barium cerium sulfide BaCeS₃ (#62) by r²SCAN with spin–orbit coupling → magnitude of the valence-band spin splitting 0.00 meV, spin-splitting parameter α of the valence band 0.00 eV Å, conduction-band spin splitting Δc 0.00 meV, CB spin-splitting coefficient α 0.00 eV Å
CuGa5S8 (P-42m) by r²SCAN with spin–orbit coupling → magnitude of the valence-band spin splitting 0.00 meV, conduction-band spin splitting Δc 0.00 meV
C₁₇H₁₃F₃O₂S (#2) by r²SCAN with spin–orbit coupling → magnitude of the valence-band spin splitting 0.00 meV, spin-splitting parameter α of the valence band 0.00 eV Å, conduction-band spin splitting Δc 0.00 meV, CB spin-splitting coefficient α 0.00 eV Å
CrGa₃ intermetallic (#136) by r²SCAN with spin–orbit coupling → magnitude of the valence-band spin splitting 0.00 meV, spin-splitting parameter α of the valence band 0.00 eV Å, conduction-band spin splitting Δc 0.00 meV, CB spin-splitting coefficient α 0.00 eV Å
C₃₂H₂₈N₂O₆S₂ (#2) by r²SCAN with spin–orbit coupling → magnitude of the valence-band spin splitting 0.00 meV, spin-splitting parameter α of the valence band 0.00 eV Å, conduction-band spin splitting Δc 0.00 meV, CB spin-splitting coefficient α 0.00 eV Å
Rb(UO2)2(C2O4)2(OH)·2H2O (P21/m) by r²SCAN with spin–orbit coupling → magnitude of the valence-band spin splitting 0.00 meV, spin-splitting parameter α of the valence band 0.00 eV Å, conduction-band spin splitting Δc 0.00 meV, CB spin-splitting coefficient α 0.00 eV Å
Ba₂CaSi₂O₆ (#166) by r²SCAN with spin–orbit coupling → magnitude of the valence-band spin splitting 0.00 meV, spin-splitting parameter α of the valence band 0.00 eV Å, conduction-band spin splitting Δc 0.00 meV, CB spin-splitting coefficient α 0.00 eV Å
KGeON (#29) by r²SCAN with spin–orbit coupling → magnitude of the valence-band spin splitting 4 meV, conduction-band spin splitting Δc 0.00 meV
rubidium indium rhodium oxide Rb₂InRhO₄ (#164) by r²SCAN with spin–orbit coupling → magnitude of the valence-band spin splitting 0.00 meV, spin-splitting parameter α of the valence band 0.00 eV Å, conduction-band spin splitting Δc 0.00 meV, CB spin-splitting coefficient α 0.00 eV Å
C₄H₁₄Cl₂N₂O₆Zn (#15) by r²SCAN with spin–orbit coupling → magnitude of the valence-band spin splitting 0.00 meV, spin-splitting parameter α of the valence band 0.00 eV Å, conduction-band spin splitting Δc 0.00 meV, CB spin-splitting coefficient α 0.00 eV Å
Na4Al3Ge3O12Br (P-43n) by r²SCAN with spin–orbit coupling → magnitude of the valence-band spin splitting 0.00 meV, conduction-band spin splitting Δc 0.00 meV
K2PbSnO4 (Pmn21) by r²SCAN with spin–orbit coupling → magnitude of the valence-band spin splitting 0.00 meV, conduction-band spin splitting Δc 75 meV, CB spin-splitting coefficient α 0.48 eV Å
Fr₅O₆At (#12) by r²SCAN with spin–orbit coupling → magnitude of the valence-band spin splitting 0.00 meV, spin-splitting parameter α of the valence band 0.00 eV Å, conduction-band spin splitting Δc 0.00 meV, CB spin-splitting coefficient α 0.00 eV Å
BaSbSe₂F (#129) by r²SCAN with spin–orbit coupling → magnitude of the valence-band spin splitting 0.00 meV, spin-splitting parameter α of the valence band 0.00 eV Å, conduction-band spin splitting Δc 0.00 meV, CB spin-splitting coefficient α 0.00 eV Å
Pb2TiO(SeO3)2ClF (P21) by r²SCAN with spin–orbit coupling → magnitude of the valence-band spin splitting 5 meV, conduction-band spin splitting Δc 0.00 meV
potassium beryllium aluminum fluoride KBe₂AlF₈ (#166) by r²SCAN with spin–orbit coupling → magnitude of the valence-band spin splitting 0.00 meV, spin-splitting parameter α of the valence band 0.00 eV Å, conduction-band spin splitting Δc 0.00 meV, CB spin-splitting coefficient α 0.00 eV Å
barium strontium calcium chloride BaSrCa₂Cl₈ (#10) by r²SCAN with spin–orbit coupling → magnitude of the valence-band spin splitting 0.00 meV, spin-splitting parameter α of the valence band 0.00 eV Å, conduction-band spin splitting Δc 0.00 meV, CB spin-splitting coefficient α 0.00 eV Å
niobyl phosphate (#9) by r²SCAN with spin–orbit coupling → magnitude of the valence-band spin splitting 0.00 meV, conduction-band spin splitting Δc 0.00 meV
C10H8O4 (P-1) by r²SCAN with spin–orbit coupling → magnitude of the valence-band spin splitting 0.00 meV, spin-splitting parameter α of the valence band 0.00 eV Å, conduction-band spin splitting Δc 0.00 meV, CB spin-splitting coefficient α 0.00 eV Å
KGeICl₂ (#11) by r²SCAN with spin–orbit coupling → magnitude of the valence-band spin splitting 0.00 meV, spin-splitting parameter α of the valence band 0.00 eV Å, conduction-band spin splitting Δc 0.00 meV, CB spin-splitting coefficient α 0.00 eV Å
Rb₄Ge(P₂S₆)₂ (#15) by r²SCAN with spin–orbit coupling → magnitude of the valence-band spin splitting 0.00 meV, spin-splitting parameter α of the valence band 0.00 eV Å, conduction-band spin splitting Δc 0.00 meV, CB spin-splitting coefficient α 0.00 eV Å
thallium barium tantalum oxide TlBa₂TaO₆ (#87) by r²SCAN with spin–orbit coupling → magnitude of the valence-band spin splitting 0.00 meV, spin-splitting parameter α of the valence band 0.00 eV Å, conduction-band spin splitting Δc 0.00 meV, CB spin-splitting coefficient α 0.00 eV Å
weberite-type Y₃TaO₇ (#20) by r²SCAN with spin–orbit coupling → magnitude of the valence-band spin splitting 0.00 meV, conduction-band spin splitting Δc 8 meV, CB spin-splitting coefficient α 0.21 eV Å
TlBS₂ (#166) by r²SCAN with spin–orbit coupling → magnitude of the valence-band spin splitting 0.00 meV, spin-splitting parameter α of the valence band 0.00 eV Å, conduction-band spin splitting Δc 0.00 meV, CB spin-splitting coefficient α 0.00 eV Å